DFT results

With PBEsol (partly with r2SCAN force constants) + T-matrix and Boltzmann transport, we obtain for a lanthanum substitutional on carbon (La(C)) in 4H-SiC (4H, h-site C, charge +2, 1 unpaired electron, La off-site, no free-carrier scattering, direction-averaged) (remark: the same calculation in r2SCAN missed its lab check on dopants that give free carriers; the defect's scattering is probably a little low; leaves out scattering by the defect's spin or reorientation; from a small supercell, whose images affect the defect strongly; sensitive to a small gap between the defect's levels) a lattice thermal conductivity at room temperature for a defect concentration of 1 × 10¹⁷ cm⁻³ of 419 W/(m·K), a phonon thermal conductivity at room temperature and a defect density of 1 × 10¹⁸ cm⁻³ of 383 W/(m·K), a 300 K lattice thermal conductivity at a defect density of 1E19 cm-3 of 257 W/(m·K) and a κ_latt(300 K) at a defect concentration of 1×10²⁰ cm⁻³ of 96.1 W/(m·K).
With r2SCAN + T-matrix and Boltzmann transport, we obtain for an iron substitutional on gallium (Fe(Ga)) in zinc-blende GaSb (defect charge -1, spin moment 4 μB, concentration 1·10²⁰ cm⁻³, neglecting scattering by free electrons and holes) (remark: this method missed its lab check on dopants that give free carriers; the defect's scattering is probably a little low; leaves out scattering by the defect's spin or reorientation) a lattice thermal conductivity κL at room temperature including only the force-constant perturbation of the defect of 23.6 W/(m·K).
Calculations on a boron substitutional on nitrogen (B(N)) in wurtzite GaN (defect charge -1, spin moment 1 μB, n_def = 1×10²⁰ cm⁻³, scattering by free carriers excluded, direction-averaged) with PBEsol (partly with r2SCAN force constants) + T-matrix and Boltzmann transport (remark: the same calculation in r2SCAN missed its lab check on dopants that give free carriers; the defect's scattering is probably a little low; leaves out scattering by the defect's spin or reorientation; the change in the bonds probably reaches beyond the atoms calculated; from a small supercell, whose images affect the defect strongly) yield a lattice thermal conductivity κL at room temperature including only the force-constant perturbation of the defect of 97.0 W/(m·K).
Calculations on a copper substitutional on hafnium (Cu(Hf)) in monoclinic HfO2 (charge state -2, 1 unpaired electron, off-centre Cu, no phonon scattering by free carriers, 1×10^20 cm^-3 defects, averaged over crystal directions) with r2SCAN + T-matrix and Boltzmann transport (remark: this method missed its lab check on dopants that give free carriers; the defect's scattering is probably a little low; leaves out scattering by the defect's spin or reorientation; the host's anharmonic force constants fit less well than usual) yield a phonon thermal conductivity kph at room temperature for a Casimir length of 20 nm of 4.58 W/(m·K), a phonon thermal conductivity kph at room temperature for a Casimir length of 100 nm of 6.70 W/(m·K) and a phonon thermal conductivity kph at room temperature for a Casimir length of 1000 nm of 9.13 W/(m·K).